Calculations on orthorhombic Ti<sub>2</sub>WMo<sub>2</sub>Mn<sub>6</sub>In (Immm) with r2SCAN yield an energy relative to the most stable decomposition products of 182 meV atom⁻¹ and a D(E<sub>F</sub>) of 0.74 per eV per atom.
With r2SCAN+U, we obtain for monoclinic HoCr<sub>2</sub>O<sub>5</sub> (P2<sub>1</sub>/c) an energy relative to the most stable decomposition products of 18 meV atom⁻¹.
With HSE06, we obtain for tetragonal YZnAsO (P4/nmm) an energy relative to the most stable decomposition products of -15 meV atom⁻¹.
Calculations on triclinic Hf<sub>2</sub>Sn<sub>4</sub>Ta<sub>2</sub>O<sub>13</sub> (P1) with r2SCAN (remark: with spin-orbit coupling) yield an energy relative to the most stable decomposition products of 51 meV atom⁻¹.
Calculations on monoclinic Sr<sub>2</sub>YBiSe<sub>5</sub> (C2/m) with r2SCAN yield an energy relative to the most stable decomposition products of 10 meV atom⁻¹ and a cohesive energy (E<sub>coh</sub>) of 4.30 eV/atom.
Calculations on Ti2RuSi (P31m) with r2SCAN yield an energy relative to the most stable decomposition products of 38 meV atom⁻¹, a cohesive energy (E<sub>coh</sub>) of 5.90 eV/atom and a D(E<sub>F</sub>) of 0.27 per eV per atom.
With r2SCAN+rVV10, we obtain for HfGe4Bi5 (Pm) an energy relative to the most stable decomposition products of 100 meV atom⁻¹ and a D(E<sub>F</sub>) of 0.22 per eV per atom.
With r2SCAN+U, we obtain for orthorhombic CoNbF<sub>6</sub> (Cmmm) an energy relative to the most stable decomposition products of 102 meV atom⁻¹.
With r2SCAN, we obtain for trigonal Ru<sub>2</sub>CuSn (P3) an energy relative to the most stable decomposition products of 85 meV atom⁻¹ and a cohesive energy (E<sub>coh</sub>) of 4.92 eV/atom.
With r2SCAN, we obtain for BaSrCrRuO6 (P63mc) an energy relative to the most stable decomposition products of 15 meV atom⁻¹.
Calculations on MgMo3Co4Ge4 (I-42m) with r2SCAN+rVV10 yield an energy relative to the most stable decomposition products of -37 meV atom⁻¹.
With r2SCAN, we obtain for orthorhombic Sc<sub>2</sub>MoN<sub>4</sub> (Pnma) an energy relative to the most stable decomposition products of 53 meV atom⁻¹.